Simulation summary

According to r²SCAN, Li2Cu4GeSi (space group P4/mmm) has a minimum plasma energy over polarizations of 7.15 eV, an ω$_{p}$,mid/ω$_{p}$,max (principal values) of 1, a total solar absorptance of a smooth, flat surface of 29 %, a visible light transmittance of a film 10 nm thick of 72 %, a localised surface plasmon Q factor (−ε$_{1}$/ε$_{2}$) for 633 nm light of 2.42 and a R(633 nm) of 72 %. According to r²SCAN, WMoTe4 (space group Cm) has an enthalpy of formation of -0.19 eV per atom. At the HSE06 level, AlInCd$_{2}$Cs$_{2}$Te$_{6}$ (space group C2/c) shows a volume per atom of 40.2 Å3/atom. At the strained cells' levels (r2SCAN, without spin-orbit coupling) level, AgYTe$_{2}$ (space group R3m) (temperature: 900, bands: hse06, carriers: holes, doping: 19) shows a DP constant for holes of 2.0 eV.